Computed values

transition state of the gas-phase silylation Ni(acac)2 + Si2H6 → Ni(SiH3)(acac) + SiH3OC(CH3)(CHC(CH3)(O)), triplet path; acac: acetylacetonate; ωB97X-D3(BJ); imaginary frequency magnitude: 142 cm⁻¹; r(Ni–Si) for the extra bond linking the two reactants: 2.71 angstrom; Mayer bond index of the additional Ni–Si bond joining the two reactants: 0.23; Hirshfeld charge of the first reactant fragment: 0.17 e; summed atomic spin populations Σρ_spin of the reactant 1 fragment: 1.86
gas-phase oxidative-addition TS for RhCl₃ + H₂ → RhH₂Cl₃, singlet PES, step 2/2; ωB97X-D3(BJ); imaginary frequency magnitude: 128 cm⁻¹; Hirshfeld charge of the first reactant fragment: -0.13 e
gas-phase oxidative-addition TS for RhCl₃ + SiH₄ → RhH(SiH₃)Cl₃, singlet PES, step 2/2; ωB97X-D3(BJ); imaginary frequency magnitude: 95 cm⁻¹; r(Rh–H) for the extra bond linking the two reactants: 1.89 angstrom; Mayer bond index of the additional Rh–H bond joining the two reactants: 0.24; Hirshfeld charge of the first reactant fragment: -0.29 e
transition state in the vapor-phase reaction of Si(CH₃)₃(OCH₃) and SiH₃NHSiH₃ (product Si(CH₃)₃(N(SiH₃)₂), byproduct CH₃OH), singlet path; second reactant: a molecular model of an imide bridge; surface modeled: silicon nitride; ωB97X-D3(BJ); imaginary frequency magnitude: 764 cm⁻¹; Hirshfeld charge of the first reactant fragment: -0.12 e
the transition state of the gas-phase ligand exchange In(CH3)3 + SiH2Cl2 → In(CH3)2Cl + SiH2ClCH3, singlet path; ωB97X-D3(BJ); imaginary frequency magnitude: 84 cm⁻¹; Hirshfeld charge of the first reactant fragment: 0.24 e
gas-phase silylation TS for ZnCl₂ + Si₂H₆ → Zn(SiH₃)Cl + SiH₃Cl, on the S = 0 spin surface; ωB97X-D3(BJ); imaginary frequency magnitude: 263 cm⁻¹; r(Zn–Si) for the extra bond linking the two reactants: 2.61 angstrom; Mayer bond index of the additional Zn–Si bond joining the two reactants: 0.30; Hirshfeld charge of the first reactant fragment: -0.06 e
transition state for H₂O + SiF(OSiH₃)₃ → HF + Si(OH)(OSiH₃)₃ in the gas phase, singlet path; second reactant: a molecular model of a fluoride; surface modeled: silica; ωB97X-D3(BJ); imaginary frequency magnitude: 487 cm⁻¹; Hirshfeld charge of the first reactant fragment: 0.24 e
NbI₅ + HCl → NbClI₄ + HI protolysis transition state in the gas phase, on the S = 0 spin surface; ωB97X-D3(BJ); imaginary frequency magnitude: 639 cm⁻¹; Hirshfeld charge of the first reactant fragment: 0.08 e